bare Ru(0001) vs. amorphous Al2O3 with 7.2 F per nm², initial uptake of tricarbonyl(2,3-dimethylbutadiene)ruthenium with no inhibitor, at 10 Pa precursor / transition-state theory on rev-vdW-DF2//r2SCAN+rVV10 (no better than guessing on published processes) (remark: this method missed its lab check on sticking probabilities; first steps on ideal surfaces, not a film's selectivity; one patch of a glass that a learned potential made; the slab has a lower form; this approach missed its lab check on selectivity; uptake on Ru(0001) may be too high) / log₁₀ of the Ru(0001)-to-fluorinated Al2O3 uptake rate ratio at 150 °C: 11.6 / log₁₀ of the Ru(0001)-to-fluorinated Al2O3 uptake rate ratio at 250 °C: 10.3 / log₁₀ of the Ru(0001)-to-fluorinated Al2O3 uptake rate ratio at 350 °C: 9.4